According to PBEsol on r2SCAN geometries, Ag on Mo's site in amorphous Mo2C (mean over sites) (remark: not checked against measurements; a learned potential made the glass; only 2 sites gave a value; sites were chosen for an easy hop of the host's atom) has an E_m (hop into adjacent Mo vacancy) of 0.15 eV and a vacancy-hop activation energy relative to Mo self-diffusion (migration barrier difference minus binding energy) of -0.94 eV.